Computed values

Task: estimate the r²SCAN result for O_i near the a-Al2O3/a-In3GaZn2O8 interface (1.5 Å into the amorphous Al2O3 from interface 2, bonded to 2 O at charge +2, bonded to 2 Al + 1 Ga at charge -2) (remark: one site in one model; the glass itself may hold the carrier; its depth differs with its charge; the same calculation in HSE06 missed its lab check).
Answer: trap energy ET − EV for the +1/0 transition, with respect to the a-In3GaZn2O8 valence band 0.05 eV

Q: What does LAK on r2SCAN geometries give for an O atom (bonded to 2 In and 2 Zn; 3.81 Å from the defect) at an O vacancy holding two H (charge +2; as one H on metal and a hydroxyl; the missing O was bonded to 4 In; nearest metals In at 2.1 Å, In at 2.3 Å, In at 2.3 Å, In at 2.7 Å and Zn at 3.7 Å) in amorphous In-Zn oxide (In:Zn = 2:1) (remark: such values missed their lab check; a learned potential made the glass; the sign means little, as η is near 1)?
A: The ¹⁷O quadrupolar coupling constant C_Q is -2.22 MHz.

Q: What does GGA-PBEsol give for the band of the wag of CH2 bonded to two C (one mode per cell) at the reacting site before the step O-H* + O-Si(nPr)Cl2* → (O)2Si(nPr)Cl* + HCl (earlier: Si(nPr)Cl3 binds at O-H and loses Cl as HCl) on amorphous SiO2 surface with 4.1 OH groups per nm² (1.5 nm² cell) (remark: such values missed their lab check in r2SCAN+rVV10; one small patch, and a learned potential made the glass)?
A: The harmonic vibrational frequency is 1303 cm-1.

Task: estimate the r²SCAN result for a vacancy of Cd next to interstitial H in zinc-blende CdTe (F-43m) (charge -1).
Answer: Bader charge of one Te atom 2.4 Å from the defect center -0.13 e, Te Bader charge averaged over 3 atoms located 2.9 Å from the center of the defect -0.54 e, Cd Bader charge averaged over 3 atoms located 4.2 Å from the center of the defect 0.59 e, Cd Bader charge averaged over 5 atoms located 4.6 Å from the center of the defect 0.58 e and Cd Bader charge averaged over 3 atoms located 5.1 Å from the center of the defect 0.59 e

Q: What does ωB97M-V/SMD//B3LYP-D4 give for the aqueous cleavage of the Sn-O bond of Sn(OH)3-OSn(OH)3 (a cluster model of SnO2) by HF2⁻ (4 further explicit waters, etchant at 1 mol/L, a path on which the metal first binds the new group) (remark: this method missed its lab check; includes the metal's uptake of water; the metal may hold too few waters; forms with a further bridge, which can be much lower, were left out)?
A: The E_elec(PC) rel. to isolated reactants is -219.7 kJ mol⁻¹.

Q: What does PBEsol ΔSCF on r2SCAN+rVV10 geometries give for an O atom (in Cl2MoO2; bonded to Mo, and to 2 Ti of the surface) of reacted MoO2Cl2 (turned into Cl2FMoO2 (with F from the slab, on F and Ti)) on fluorine-terminated anatase TiO2(101) (5.2 terminal F/nm², 5.2 bridging F/nm²) (coverage 0.86 per nm²) (remark: its lab check passed, but had no case like this; other products may be lower)?
A: The O 1s BE (vs. E_vac of the adsorbate-free surface, one-point calibration to experiment) is 537.43 eV and the ΔEB(O 1s) relative to the substrate line is 0.17 eV.

Q: What does PBEsol ΔSCF on r2SCAN+rVV10 geometries give for an F atom (bonded to Si of the surface; F-surface Si 1.65 Å) of reacted SF6 (split into F4S (with no bond to the surface) and 2 × F (on Si)) on Si0.5Ge0.5(100) with Si–OH and Ge–H on every dimer, alternating sides along the dimer row (coverage 0.82 per nm²) (remark: its lab check passed, but had no case like this; one random arrangement of the alloy; other products may be lower)?
A: The F 1s BE (vs. E_vac of the adsorbate-free surface, one-point calibration to experiment) is 690.10 eV.

Q: What does r2SCAN ΔSCF give for an In atom (neighbours O at 2.05, 2.11, 2.11, 2.11 and 2.25 Å; nearest metal Ga at 2.97 Å; 2.6 Å from the defect) at interstitial H (charge +1; as a hydroxyl; nearest metals Ga at 2.5 Å, In at 2.6 Å, Ga at 2.6 Å, In at 2.6 Å and Ga at 2.7 Å) in amorphous In-Ga oxide (In:Ga = 1:5) (remark: not checked against measurements; a learned potential made the glass; without the cell's charged background, about 0.2 eV higher per unit of positive charge)?
A: The In 3d BE shift vs. mean In BE of the defect-free film is -0.16 eV.

Q: What does dielectric-dependent r2SCAN hybrid on r2SCAN geometries give for As_i at the 30° Shockley partial in Si (Fd-3m) (Burgers vector 1/6⟨112⟩, line along ⟨110⟩, glide plane (111), core structure: glide set, with its core atoms paired along the line, one defect per 15.4 Å of line) (remark: the same calculation in r2SCAN missed its lab check)?
A: The defect–dislocation interaction energy at defect charge q = 0, with attraction counted as positive is 2.13 eV.

Q: What does r2SCAN with HSE06 band edges give for a Nb substitutional on Zn (Nb(Zn)) in MgZnO2 (Pmc21) (an ordered alloy) (remark: less sure for a partly filled d or f shell; an unsure finite-size correction; the host's gap may be too narrow)?
A: The (3+/2+) defect level above the top of the valence band is 2.28 eV, the (3+/2+) defect level below the bottom of the conduction band is 1.58 eV, the (2+/+) defect level above the top of the valence band is 3.33 eV and the (2+/+) defect level below the bottom of the conduction band is 0.54 eV.

Q: What does B2GP-PLYP-D3(BJ)//ωB97X-D3(BJ) give for the gas-phase ion-pair formation e⁻ + Mo(PMe3)2 → Mo(PMe3)⁻ (as loosely held pieces) + PMe3⁺ + e⁻ (remark: not checked against measurements)?
A: The thermochemical reaction threshold ΔE(0 K) is 8.67 eV.

Task: estimate the rev-vdW-DF2 on r2SCAN+rVV10 geometries result for the reaction Si-O + NH3 → Si-NH2 + H-O of one molecule with one Si-O bond in Hf2Si2O5N2 glass (at one 1.61 Å bond picked for a low transition state, with the attacked Si bonded to 3 O and 1 N, and the leaving O to 1 Si and 1 Hf at an angle of 166° to the bond) (remark: not checked against measurements; a learned potential made the glass; other bonds change too; the search is unsure in glasses with a metal).
Answer: energy of the pre-reaction complex relative to the gas-phase molecule and the bare glass -0.45 eV

Task: estimate the HSE result for WS2 (2H, freestanding monolayer, 2% biaxial compression) with Ta in place of one W atom (remark: depends on the cell's size; not checked against measurements).
Answer: neutral formation energy with elemental references body-centred cubic tantalum and tungsten -0.28 eV

Task: estimate the RPBE on rescaled r2SCAN geometries result for a freestanding 1.14-nm-thick (110)-oriented thin film of WSi2 (I4/mmm) (5 atomic layers, with 5.6 N atoms/nm² adsorbed in an ordered layer on the top face, 300 K, current along [1-10]) (remark: not checked against measurements).
Answer: ballistic conductance per width G/W at -0.2 eV relative to the Fermi level 6.26 G₀/nm, ballistic conductance per width G/W at -0.1 eV relative to the Fermi level 5.88 G₀/nm, ballistic conductance per width G/W at +0.1 eV relative to the Fermi level 6.29 G₀/nm and ballistic conductance per width G/W at +0.2 eV relative to the Fermi level 5.37 G₀/nm

Q: What does optB88-vdW//rev-vdW-DF2 give for SiH3CH3* → CH3* + SiH3* on TaSi2(10-12) with Si termination and a CH3O precoverage of 7.9 per nm² (1.53 nm² cell) (remark: the same calculation in rev-vdW-DF2 missed its lab check on clean surfaces' barriers; the layer has a lower arrangement that the search missed; the barrier may be too high, as the path starts above the reactants' lowest state; the surface itself rearranges; counts from the reactant's rearranged layer; the top may be too high, as its layer is in a higher form than the reactant's; the search may have missed a lower arrangement of the layer; may include a further rebuilding of the surface; the clean surface's value is doubtful; it binds differently on the clean surface)?
A: The transition-state energy relative to that on the clean surface, both referenced to the gas phase is 2.88 eV.

Q: What does HSE give for an O vacancy (charge +1; the missing O was bonded to 3 Ga; nearest metals Ga at 1.9 Å, Ga at 2.2 Å, Ga at 2.3 Å, Ga at 3.3 Å and Ga at 3.4 Å) in amorphous Ga2O3 (remark: not checked against measurements; a learned potential made the glass)?
A: The E(q) − [E(q+1) + E(q−1)]/2 (positive means charge state q is never stable) is 1.27 eV.